Calculated properties

Fm-3m CsH(111) on Pmn21 Ag3PSe4(010); r2SCAN+rVV10 with HSE06 band edges; valence offset (film less substrate): 1.25 eV; conduction offset (film less substrate): 3.15 eV
Cmc21 Rb2Se3(010) on Cmc21 SrBi2Ta2O9(100); r2SCAN+rVV10 with HSE06 band edges; valence offset (film less substrate): 1.57 eV; conduction offset (film less substrate): -0.625 eV
film of Na₂O(110) [Fm3̄m] on CuGaS₂(110) [I4̄2d]; r2SCAN+rVV10 with HSE06 band edges; valence offset (film less substrate): -1.90 eV; conduction offset (film less substrate): -0.489 eV
film of As₂Te₃(100) [C2/m] on NaRhO₂(0001) [R3̄m]; r2SCAN+rVV10 with HSE06 band edges; valence offset (film less substrate): 0.563 eV; conduction offset (film less substrate): -2.02 eV
film of HfSe₃(101̄) [P2₁/m] on YOF(0001) [R3̄m]; r2SCAN+rVV10 with HSE06 band edges; valence offset (film less substrate): 3.04 eV; conduction offset (film less substrate): -2.79 eV
film of ZnGeN₂(010) [Pna2₁] on Ca₂GeO₄(010) [Pnma]; r2SCAN+rVV10 with HSE06 band edges; valence offset (film less substrate): 1.34 eV; conduction offset (film less substrate): -0.849 eV
Pnnm OsP2(101) on Fm-3m NaBr(100); r2SCAN+rVV10 with HSE06 band edges; valence offset (film less substrate): 2.41 eV; conduction offset (film less substrate): -1.55 eV
film of Ga₂O₃(011̄2) [R3̄c] on MgTiO₃(011̄2) [R3̄], fit 2; r2SCAN+rVV10 with HSE06 band edges; valence offset (film less substrate): 0.210 eV; conduction offset (film less substrate): -0.422 eV
film of SiC(110) [F4̄3m] on Cu₂GeS₃(010) [Cc], fit 2; r2SCAN+rVV10 with HSE06 band edges; valence offset (film less substrate): -0.974 eV; conduction offset (film less substrate): 0.0194 eV
film of ZnSnAs₂(100) [I4̄2d] on InP(100) [F4̄3m], fit 2; r2SCAN+rVV10 with HSE06 band edges; valence offset (film less substrate): 0.537 eV; conduction offset (film less substrate): -0.202 eV
film of MgGeP₂(001) [I4̄2d] on KMgF₃(100) [Pm3̄m]; r2SCAN+rVV10 with HSE06 band edges; valence offset (film less substrate): 5.40 eV; conduction offset (film less substrate): -2.31 eV
film of LaP(100) [Fm3̄m] on K₂Se₃(110) [Cmc2₁]; r2SCAN+rVV10 with HSE06 band edges; valence offset (film less substrate): 0.873 eV; conduction offset (film less substrate): -0.536 eV
film of RuSi(110) [P2₁3] on GaN(110) [F4̄3m]; r2SCAN+rVV10 with HSE06 band edges; valence offset (film less substrate): 1.91 eV; conduction offset (film less substrate): -0.399 eV
Pnnm CaCl2(010) on P63/mmc MoTe2(0001); r2SCAN+rVV10 with HSE06 band edges; valence offset (film less substrate): -3.20 eV; conduction offset (film less substrate): 2.63 eV
film of BaMg₂As₂(0001) [P3̄m1] on Ge(111) [Fd3̄m]; r2SCAN+rVV10 with HSE06 band edges; valence offset (film less substrate): -0.822 eV; conduction offset (film less substrate): 0.0803 eV
film of Sr₄P₂O(001) [I4/mmm] on RbLuO₂(0001) [R3̄m]; r2SCAN+rVV10 with HSE06 band edges; valence offset (film less substrate): -1.14 eV; conduction offset (film less substrate): -4.41 eV